compound, space group, case, method, remark, work function φ [eV]
Ag5Al2(110) slab, "I4/mmm, No. 139", 4.3 Å slab, r2SCAN meta-GGA, -, 4.35
Mg4Au5Al, P4/mmm, "(101) surface, 12.7 Å film", r2SCAN meta-GGA, -, 3.88
Ba2Ag, -, "(100) surface slab, with a thickness of about 12 Å", AM05, -, 1.34
Ni5In3Sn2(110) slab, "Cmcm, No. 63", 7.9 Å slab, r2SCAN meta-GGA, -, 4.34
TeSe(010) slab, "P212121, No. 19", 16.4 Å slab, HSEsol, doubtful: this k-mesh is coarse for a metal, 5.12
Mg5Sc3(100) slab, "I4/mmm, No. 139", 10.0 Å slab, DFT (PBEsol), -, 3.62
Ti3MoRh, Cmcm, "(001) surface, 8.8 Å film", HSE12s, -, 4.47
Sr4Zn, I4/m, "(001) surface, 8.0 Å film", vdW-DF3-opt1, -, 2.74